1. RbScTe2 in R-3m: r²SCAN+rVV10 density 4.74 g/cm³, energy above competing phases -56 meV/atom, cohesive energy 3.97 eV/atom
2. NaSr5Mn6O18 in P63: r²SCAN volume 11.5 Å³ per atom